First-principles data

formula & system & functional & remark & ground-state q$_{Bader}$(Si) [e] & q$_{Bader}$(Si) with the core hole (hole charge included) [e] \\
\hline
dimerized Si(100) (2×1) with a monolayer of Cl, one on each dimer atom & surface Si atom (bonded to 3 Si, and to C of the adsorbate; 1.9 Å below the adsorbate-free surface's top heavy atom) beside reacted Hf(MeCp)2Me(OMe) (split into C13H17ClHfO (with Cl from the slab, with no bond to the surface) and CH3 (on Si)), coverage 0.42 × 10¹⁴ cm⁻² & r²SCAN on r²SCAN+rVV10 geometries & other products may be lower & 0.91 & -0.64 \\